Simulation summary

Within r2SCAN on HSE06 geometries, the Ga self-interstitial adjacent to a B substitutional on Ga in wurtzite gallium nitride (charge 0, spin 1/2, about Cs symmetry, nucleus: N with 4 Ga at 1.94 to 1.95 Å, 3.74 Å from the atom with the most spin, mean of 2 alike) (remark: in a test radical the isotropic part was over 25% off the all-electron value) is found to have a ¹⁴N Fermi contact hyperfine constant of 11.2 MHz and a ¹⁴N dipolar HFCC A_dip (A∥ = A_iso + 2A_dip) of 1.43 MHz. Within ωB97M-V without VV10//ωB97X-D3(BJ), gaseous Cu(MeCp)2 (name: bis(methylcyclopentadienyl)copper) (remark: not checked against measurements) is found to have an isotropic static electronic polarizability of 26.3 Å3. aqueous Y-O scission with H3PO4 as the etching species (YF2(H2O)-OY(OH)2(H2O) cluster for Y2O3) (plus 3 explicit H2O, etchant conc. 1 M, route beginning with attachment of the incoming group to the metal) was studied in PBE0-D3(BJ)/SMD//B3LYP-D4 (remark: this method missed its lab check; in ωB97M-V/SMD it lies below a neighboring minimum, so is no barrier from that side; includes the metal's uptake of water; the metal may hold too few waters; forms with a further bridge, which can be much lower, were left out), where its Gibbs free energy of TS3 (Y-O bond cleavage) relative to the separated reactants at 25 °C equals -124.6 kJ mol⁻¹. Within LAK on r2SCAN geometries, an In atom (bonded to 5 O; 3.82 Å from the defect) at interstitial H (charge -1; as H on metal; nearest metals Ga at 1.7 Å, In at 2.3 Å, Ga at 2.9 Å, Ga at 3.2 Å and In at 3.3 Å) in amorphous In-Ga oxide (In:Ga = 3:1) (remark: such values missed their lab check, which had only other elements; a learned potential made the glass; usually not the lowest form at this charge; the sign means little, as η is near 1) is found to have a ¹¹⁵In C_Q of 277 MHz. Within HSE06, a Ga vacancy defect adjacent to a Sn substitutional on Ga in β-gallium(III) oxide (charge -1, spin 1/2, on the Ga site with 4 O at a mean 1.84 Å and the Ga site with 4 O at a mean 1.84 Å, about Cs symmetry, nucleus: Ga with 4 O at 1.83 to 1.86 Å, 3.27 Å from the atom with the most spin, mean of 2 alike) (remark: this charge is never the stable one; the isotropic part lacks core polarization) is found to have a ⁶⁹Ga A-tensor eigenvalue of least magnitude of -2.72 MHz, an intermediate-magnitude principal value of the ⁶⁹Ga hyperfine tensor of -3.80 MHz and a largest-magnitude principal value of the ⁶⁹Ga hyperfine tensor of -4.05 MHz. Within LAK on r2SCAN geometries, an O atom (bonded to 3 In and 1 Zn; 3.59 Å from the defect) at interstitial H (charge +1; as a hydroxyl; nearest metals Zn at 2.5 Å, Zn at 2.6 Å, Zn at 2.6 Å, In at 2.6 Å and In at 2.8 Å) in amorphous In-Zn oxide (In:Zn = 1:1) (remark: such values missed their lab check; a learned potential made the glass; the sign means little, as η is near 1) is found to have a ¹⁷O quadrupole coupling C_Q (eQV_zz/h) of -2.22 MHz. the aqueous cleavage of the Ge-O bond of Ge(OGeH3)2(OH)-OGeH3 (a cluster model of GeO2) by acid hydrolysis with H3O⁺ (3 further explicit waters, etchant at 1 mol/L, associative path) was studied in r2SCAN-D4/SMD//B3LYP-D4 (remark: this method missed its lab check; probably too high, as the hydronium must stay beside the bond), where its Gibbs free energy of TS3 (Ge-O bond cleavage) relative to the separated reactants at 25 °C equals 39.3 kJ mol⁻¹ and its Gibbs energy ΔG of the post-reactive complex relative to the reactants at infinite separation (25 °C) equals 16.7 kJ mol⁻¹. AlCl on Al/Ru-terminated RuAl(110) was studied in rev-vdW-DF2, where its ΔZPE of adsorption equals 0.05 eV, its net QTAIM charge on the adsorbate equals 0.88 e, its work function change upon adsorption at one adsorbate per 1.01 nm² equals 0.46 eV and its highest harmonic vibrational frequency of the adsorbate equals 554 cm⁻¹. A Ta substitutional on Ga in cubic gallium arsenide (spin state with total moment 0 μB for defect charge +2 and 1 μB for defect charge +1) was studied in r2SCAN (remark: such energies were too low in their lab check), where its Eem for electron capture at q = +2 (vertical, if radiative) equals 0.81 eV and its vertical photoionization energy for hole emission from charge state +2 equals 0.15 eV. P substitution for Si at the (114)[1-10] symmetric tilt GB in C11b-type MoSi2 (solute coverage of one atom per 0.81 nm²) was studied in r2SCAN (remark: not checked against measurements), where its min E_seg vs. substitutional solute in bulk MoSi2 (E_seg < 0: segregation favored) equals -0.39 eV. The band of the bend of OH bonded to Si (mixed with the Si-O stretch of OH bonded to Si; motion of the slab's own bonds; the 3rd highest in wavenumber of 3 such; 2 modes per cell) at the reacting site before the step Hf-O-H* + ZrCl4 → Hf-O-ZrCl3* + HCl (earlier: HfCl4 binds at O-H and loses Cl as HCl, then H2O replaces the grafted group's Cl with OH, releasing HCl (three times)) on α-cristobalite SiO2(101) slab bearing 4.9 single silanols (≡Si-OH) per square nanometer of surface (computational cell 1.6 nm² in area) was studied in rev-vdW-DF2 (remark: not checked against measurements), where its IR intensity per cell with the field normal to the surface equals 0.4 km/mol. A Si substitutional on Hf adjacent to a Sc substitutional on Hf in monoclinic hafnia (P21/c) (charge -2, C1 symmetry, local vibrational mode: the 2nd highest of 2, mainly a stretch of O-Si) was studied in r2SCAN (remark: its lab check passed, but had no case like this; may lie within the host's longitudinal optical band), where its isotopic shift Δν in the harmonic approximation (³⁰Si relative to ²⁸Si at the Si atom of the defect) equals -5.2 cm⁻¹. Within r2SCAN+rVV10, a free-standing (100) film of 6 cation layers cut from β (C2/m) Ga2O3 (indexed on a 12.2 × 3.0 × 5.8 Å cell, 2×1 cell, bare, doped with 2 Mg for Ga and 1 O vacancy per 35 Å² cell, dopants in the middle layers) (remark: not checked against measurements) is found to have an avg. effective CN of Mg of 4.25, an avg. bond length (Mg) of 1.977 angstrom, an average Bader charge of Mg of 1.67 e, a distance between the two closest Mg atoms of 2.92 angstrom, a distance from the O vacancy to the nearest Mg atom of 2.07 angstrom and a change in bond vectors far from the dopant atoms (mean) of 0.01 angstrom. An O atom (bonded to C, and to Si of the surface) of intact adsorbed acetic acid on bare Si(111), with adatoms and rest atoms (2×2) (coverage 0.65 per nm²) was studied in HSE06 ΔSCF on r2SCAN+rVV10 geometries (remark: not checked against measurements; the real surface's full reconstruction is left out; at best metastable, as a reacted form is lower; a bond of the surface opens), where its O 1s binding energy shift relative to O bonded to C in gas-phase AcOH equals -2.12 eV. the aqueous equilibrium [Ge(H2O)4]²⁺ + HPO4²⁻ ⇌ [Ge(H2PO4)(OH)(H2O)] + 2 H2O (ligand, in any protonation state: phosphate) was studied in LC-ωPBE-D3(BJ)/SMD//B3LYP-D4 with no outer waters (remark: the same calculation in ωB97M-V/SMD missed its lab check; the method's mean absolute error on like measurements is 10.4 log units), where its log10 of the association constant at 25 °C equals 32.2. A Li substitutional on Ti in rhombohedral BTO (R3m) (dopant-favourable growth limit, (Δμ_Li, Δμ_Ti) = (-2.53, -8.9) eV with respect to the elements) was studied in r2SCAN with HSE06 band edges (remark: not checked against measurements), where its charge-state 0 formation energy (EF at the VB maximum) equals 3.07 eV, its charge-state -3 formation energy (EF at the VB maximum) equals 5.92 eV and its formation energy ΔEf with the Fermi level at the center of the bandgap equals -0.02 eV. An O atom (bonded to 3 Ga at 1.84 to 1.93 Å) (the lower in coupling of 2 such) in amorphous Ga-Zn-O with Ga:Zn = 5:1 (defect-free quenched configuration #3) was studied in HSE06 on r2SCAN geometries (remark: such values missed their lab check; a learned potential made the glass), where its ¹⁷O quadrupole coupling C_Q (eQV_zz/h) equals 6.11 MHz. Within r2SCAN ΔSCF on r2SCAN+rVV10 geometries, a surface Zn atom (bonded to 2 O, and to 2 F of the adsorbate; level with the adsorbate-free surface's top heavy atom) beside the adsorbed product of the step WF5* → WF4* + F* (earlier: WF6 dissociates at its bond to F) on unfunctionalized (10-10) face of ZnO in the wurtzite structure (surface coverage 0.75 nm⁻²) (remark: its lab check passed, but had no case like this; its calibration, in a metal, may not carry over; the product may have lower forms) is found to have a Zn 2p3/2 binding energy (referenced to the vacuum level of the adsorbate-free surface, calibrated to one measured line) of 1026.98 eV. An Y substitutional on Al adjacent to a Ge substitutional on Al in 2H-aluminum nitride (q = +1) was studied in r2SCAN, where its average net Bader charge of 2 aluminum atoms at a distance of 3.5 Å from the defect centre equals 2.41 e, its Bader charge of one N atom 3.6 Å from the defect center equals -2.28 e, its average net Bader charge of 4 aluminum atoms at a distance of 4.1 Å from the defect centre equals 2.42 e, its Bader charge of one Al atom 4.2 Å from the defect center equals 2.41 e, its Bader charge of one Al atom 4.7 Å from the defect center equals 2.42 e and its Bader charge of one Al atom 5.1 Å from the defect center equals 2.41 e. Within HSE06, a Zn substitutional on Ga in zinc-blende gallium antimonide (most favourable atomic arrangement for each defect charge) (remark: not checked against measurements) is found to have a relaxation volume ΔV_rel of the -1 charge state, Fermi energy at the valence band edge of -2.0 Å3, a relaxation volume in charge state -1 with the Fermi level at the conduction band minimum of -26.5 Å3, a change in formation energy per unit tensile biaxial strain in the (001) plane for charge state -1 with the Fermi level at the valence band maximum of 8 meV/% and a strain sensitivity of the charged-state formation energy at the VBM, q = -1, uniaxial tensile stress along [110], signed per unit tensile strain of 4 meV/%. V_O + H near the interface of amorphous SiO2 on single-layer MoS2 (distance from interface 1 into the amorphous SiO2: 1.8 Å) was studied in HISS (remark: one site in one model; shallow levels aren't counted; includes a wider rearrangement of the stack), where its ground-state charge for an electron chemical potential at the VBM of monolayer MoS2 equals 1 e and its charge state with the lowest formation energy for EF at the CBM of ML MoS2 equals 0.00 e. Al(dmap)(CH3)2 adsorbed on Al/Ni-terminated NiAl(110) precovered with 2.4 dmap per nm² (1.64 nm² cell, dmap: 1-dimethylamino-2-propoxide) was studied in rev-vdW-DF2 (remark: this method missed its lab check on clean surfaces; the layer has a lower arrangement that the search missed; it binds differently on the clean surface), where its E_ads − E_ads(clean surface), positive if weaker equals 0.90 eV. Within LAK on r2SCAN geometries, an O atom (neighbours Ga at 1.88 Å (which has 3 O), Ga at 1.90 Å (4 O), Ga at 1.95 Å (4 O); 2.96 Å from the defect) at an O vacancy with one H 2.2 Å away (charge 0; as H on metal; the missing O was bonded to 2 In and 1 Ga; the metals nearest to the vacant site are Ga at 1.7 Å, In at 2.0 Å, In at 2.4 Å, Ga at 3.4 Å and Zn at 3.5 Å) in amorphous indium gallium zinc oxide with an atomic ratio of In:Ga:Zn = 3:1:2 (remark: a learned potential made the glass; this form is never the stable one in HSE06) is found to have a l = 0 component of the spin population in the atom's PAW augmentation sphere of 0.005 electrons and a p spin population ρp inside the atom's PAW sphere of 0.045 electrons. A freestanding (0001) thin film (t = 0.71 nm) of tungsten carbide (P-6m2) (conduction along [11-20] at 300 K, ordered array of 6.8 nitrogen adatoms per nm² on the upper face of 5 atomic layers ending in tungsten on both sides) was studied in RPBE on rescaled r2SCAN geometries (remark: not checked against measurements), where its width-normalized ballistic conductance equals 5.86 G₀/nm, its ballistic conductance normalised to cross-sectional area equals 0.635 ×10¹⁵ S/m², its conductance per unit cross section relative to bulk in the ballistic limit equals 2.31, its bulk-normalized conductivity (CRTA, same τ as bulk) equals 2.07 and its ballistic conductance normalized to the clean-film value in the same crystallographic direction equals 1.12.